Computed values

Q: What does DFT (r2SCAN) give for a F–vacancy defect pair (F(O)–Va(O)) in hexagonal La2O3 (in its lowest form at each charge) (remark: the spin is unsure; the supercell may bias an open shell's anisotropy; not checked against measurements)?
A: The lowest principal value of the elastic dipole (positive if it expands the crystal) (charge -2, Fermi level at the valence band top) is 2.0 eV, the middle principal value of the elastic dipole (positive if it expands the crystal) (charge -2, Fermi level at the valence band top) is 10.8 eV and the highest principal value of the elastic dipole (positive if it expands the crystal) (charge -2, Fermi level at the valence band top) is 12.6 eV.

Task: estimate the rev-vdW-DF2 result for the reaction Hf(CpH)(NH2)* → Hf(CpH)* + NH2* on Hf/N-terminated HfN(100).
Answer: Hf-N distance in the transition state (breaking bond) 3.16 Å, magnitude of the transition state's imaginary frequency (rigid slab) 176 cm-1, net Bader charge on the adsorbate in the transition state -0.62 e and zero-point correction to the forward barrier -0.01 eV

Task: estimate the rev-vdW-DF2 result for the band of the torsion of CH3 bonded to C (mixed with the skeletal bend at N bonded to two C and Hf; 2 modes per cell) at the reacting site after the step O-H* + Hf(NEt2)4 → O-Hf(NEt2)3* + HNEt2 on hydroxylated α-cristobalite SiO2(101) (single silanols, 4.9 OH/nm²) (1.6 nm² cell) (remark: not checked against measurements; the product may have lower forms; less sure, as it couples to atoms that were held).
Answer: infrared intensity (per cell, field normal to the surface) 0.1 km/mol

Q: What does LAK on r2SCAN geometries give for a Ga atom (bonded to 5 O; to 4 O without the defect; 3.25 Å from the defect) at an O vacancy with one H 4.0 Å away (charge -1; as H on metal; the missing O was bonded to 2 In and 2 Zn; the metals nearest to the vacant site are In at 1.3 Å, In at 1.7 Å, In at 2.8 Å, Zn at 3.8 Å and Ga at 3.8 Å) in amorphous In-Ga-Zn-O (In:Ga:Zn = 3:1:2) (remark: such values missed their lab check; a learned potential made the glass; metals trap two of the electrons, and in HSE06 such forms are almost never as stable as charge +1)?
A: The quadrupole coupling C_Q of ⁷¹Ga is -15.7 MHz.

Task: estimate the harmonic transition-state theory on rev-vdW-DF2 result for the reaction AlH2(hfac)* → AlH2* + hfac* on Al/Cu-terminated η2-CuAl(001) (axes b < c < a) (hfac: hexafluoroacetylacetonate) (remark: this method missed its lab check on barriers; only an estimate, as no saddle converged).
Answer: log10 of the forward rate constant in s⁻¹ (200 °C) 0.1, log10 of the forward rate constant in s⁻¹ (300 °C) 2.5, log10 of the forward rate constant in s⁻¹ (400 °C) 4.1, log10 of the backward rate constant in s⁻¹ (300 °C, per site at unit coverages) 8.8 and log10 of the reaction probability per collision from the gas (300 °C) 0.0

Q: What does HISS give for missing O atom near the interface of a HfSiO4 film on Si(001) (1.2 Å into the amorphous HfSiO4 from interface 2, the lower (001) face of Si against HfSiO4, at a site bonded to 1 Hf + 1 Si) (remark: one site in one model; a metastable level in HSE06; not converged with the cell's size; a lower structure may be missing; the same calculation in HSE06 missed its lab check)?
A: The transition level above valence band of Si (+2/+1) is 0.08 eV.

Q: What does rev-vdW-DF2 give for the loss of one H atom from adsorbed CCHCHCHCC to the Rh(100) surface, leaving CCCHCHCC* and H* (remark: not checked against measurements)?
A: The reaction energy (each species adsorbed separately) is -0.16 eV.

Q: What does LAK on r2SCAN geometries give for an O vacancy holding one H (charge 0; as H on metal; the missing O was bonded to 1 In and 2 Ga; nearest metals Ga at 1.8 Å, Ga at 2.2 Å, In at 2.4 Å, In at 3.2 Å and In at 3.7 Å) in amorphous InGaZnO4 cooled from the melt at 3 K/ps (remark: not checked against measurements; a learned potential made the glass; it may ionize in a larger cell; this form is never the stable one in HSE06)?
A: The standard deviation of the whole ESR pattern from In, Ga and H hyperfine splittings is 168.6 mT, the standard deviation of the whole ESR pattern from In, Ga and H hyperfine splittings (without the nucleus that adds most) is 24.5 mT and the participation ratio of the spin (as a share of a cell of about 170 atoms) is 0.026.